Computed values

r2SCAN+rVV10 run on Cr6NiPt (#200) finished: theoretical band gap = 0.00 eV
HSE06 run on HgZn4S2Te3 (#8), (001) in-plane biaxial strain of -1.5% finished: atomic volume = 25.8 Å^3/atom